First-principles data

| formula | symmetry | theory | result |
|---|---|---|---|
| TiCr3Pd12 | No. 123 | DFT-r2SCAN | net magnetic moment 0.0 μB/atom |
| Ba3SrY8Cu4O20 | Pm | DFT-r2SCAN | volume 14 Å³/atom |
| LaAu6Si2 | No. 123 | DFT-r2SCAN | states at Fermi level with spin-orbit coupling 0.36 per eV per atom |
| YbAmO4 | No. 166 | DFT-r2SCAN | formation energy -3.0 eV/atom |
| TiMoS3 | P21/m | DFT-r2SCAN | interband ε2 (0.5 eV) 36; interband ε2 (0.75 eV) 25; interband ε2 (1 eV) 20; interband ε2 (1.25 eV) 14; interband ε2 (1.5 eV) 11; interband ε2 (2 eV) 8.9 |
| Cu8Ge3 | No. 12 | DFT-r2SCAN | permittivity at 633 nm (ε1) -16; permittivity at 633 nm (ε2) 13 |
| SrOs2F11 | No. 140 | DFT-r2SCAN | mean Bader basin volume (Sr) 17.1 Å³; mean Bader basin volume (Os) 11.1 Å³; mean Bader basin volume (F) 14.7 Å³ |
| K2NaRhCl6 | P-3m1 | DFT-HSE06 | calculated least direct gap 3.48 eV; calculated band gap with spin-orbit coupling 3.41 eV |